At the GGA-PBEsol level, randomly distributed Ta vacancies in Ta2N (space group P-3m1) (3.0 per 100 lattice sites, or 5% of the Ta sites) shows a typical spacing from one nitrogen atom to the closest other nitrogen atom of 3.04 Å, a typical d_NN(N→Ta) of 2.14 Å and a typical spacing from one tantalum atom to the closest other tantalum atom of 2.93 Å.
At the GGA-PBEsol level, randomly placed N atoms on C sites in TaC (space group Fm-3m) (5.8 per 100 lattice sites, or 12% of the C sites) shows a typical spacing from one nitrogen atom to the closest other nitrogen atom of 3.10 Å, a typical d_NN(N→C) of 3.11 Å, a typical d_NN(N→Ta) of 2.22 Å, a typical spacing from one carbon atom to the closest other carbon atom of 3.12 Å, a typical d_NN(C→Ta) of 2.19 Å and a typical spacing from one tantalum atom to the closest other tantalum atom of 3.08 Å.